Task: estimate the PBEsol on HSE06 geometries result for Pt on Si's site next to S on Si's site in diamond cubic Si (Fd-3m) (charge -1, spin 1/2, about Cs symmetry, nucleus: Si with 4 Si at 2.36 to 2.37 Å, 3.83 Å from the atom with the most spin, mean of 2 alike) (remark: this charge is never the stable one; the isotropic part lacks core polarization).
Answer: ²⁹Si isotropic hf coupling (Axx + Ayy + Azz)/3 -34.2 MHz and axial component b of the ²⁹Si hyperfine tensor (A∥ = a + 2b) -3.00 MHz

Q: What does r²SCAN on HSE06 geometries give for the carbon-boron pair (C_Si–B_Si) in 4H-silicon carbide (No. 186) (4H polytype, charge 0, spin 1/2, on the quasi-cubic site of Si and the quasi-cubic site of Si, about C1 symmetry, nucleus: Si with 4 C at 1.88 to 1.92 Å, 4.31 Å from the atom with the most spin) (remark: the isotropic part lacks core polarization)?
A: The ²⁹Si isotropic hf coupling (Axx + Ayy + Azz)/3 is -18.1 MHz and the axial component b of the ²⁹Si hyperfine tensor (A∥ = a + 2b) is -2.65 MHz.